[DFT-PBEsol] ordered Ba4AgAs0.5P0.5 (space group C2/m): average volume per atom = 48.8 Å³/atom
[DFT-r2SCAN] Sc4Pt2AuAg (space group R-3m), (11-20) surface, 9.3 Å film: workfunction = 3.59 eV